When Ti4CuC3 in #194 is calculated with DFT (r2SCAN), the reflectance (450 nm) is 47 %, the reflectance (550 nm) is 47 %, the reflectance (633 nm) is 50 % and the reflectance (650 nm) is 50 %. We ran r2SCAN+rVV10 on C13H11N3O2 in #9 and found that its mean Bader charge (C) is 0.09 e, its mean Bader charge (H) is 0.11 e, its mean Bader charge (O) is -0.54 e and its mean Bader charge (N) is -0.46 e. We ran r2SCAN+U on CoPdTeO6 in #163 and found that its net moment is 0.00 μB/atom. When TlBaBiBr6 in #163 is calculated with r2SCAN+rVV10, the field gradient Vzz (Tl) is 3.87 ×10²¹ V/m², the field gradient's asymmetry (Tl) is 0.00, the field gradient Vzz (Ba) is 5.15 ×10²¹ V/m², the field gradient's asymmetry (Ba) is 0.00, the quadrupole coupling size (Ba) is 29.4 MHz and the highest NQR line (Ba) is 14.7 MHz.